Formula; Symmetry; Functional; Theoretical electronic band gap [eV]
NiZn4Cu2; I4/mmm; PBEsol; 0.00